Computed values

When IrCoPtAl in P4mm is calculated with PBEsol+DMFT, the largest lasting moment of a d shell in the paramagnet is 1.543 μB, the largest instantaneous moment of a d shell is 1.893 μB and the mass enhancement of the quasiparticles is 3.240.
We ran r2SCAN+rVV10 on a neutral Ru vacancy in RuIr3 in P4/mmm (32-atom cell, Ir-rich) and found that its formation energy is 2.49 eV.
We ran DFT (r2SCAN) on the (010) surface plane of SrCaHgAs2 in Cmc2_1 (17.0-Å-thick slab) and found that its surface energy is 0.78 J/m2.
When a neutral missing N atom (v_{N}) in Mn7InN2 in P4/mmm (40 atoms/cell) is calculated with DFT (PBEsol) (remark: doubtful), the density of states within about 0.4 eV of the Fermi level is 0.909 states/eV per atom, the spin polarisation near the Fermi level is -29.16 %, the net spin moment of the cell is 18.46 μB and the largest spin moment on one atom is 2.647 μB.
We ran HISS+SOC on a (10-10)-oriented slab of Ta2NbP3 (~10 Å thick ({11-20} of the parent hexagonal lattice)) and found that its work function is 4.08 eV.
When La4SbSe3 in I4/mmm is calculated with DFT (r2SCAN), the density of states within about 0.4 eV of the Fermi level is 0.559 states/eV per atom.
When the (101) surface of BaIr2B2 in I4/mmm (3.7 Å film) is calculated with PBEsol+SOC, the work function is 4.37 eV.
When the (110) surface plane of Mo2RhNi in Pmmm (8.8-Å-thick slab) is calculated with r2SCAN+rVV10, the density of states within about 0.2 eV of the Fermi level is 0.933 states/eV per atom.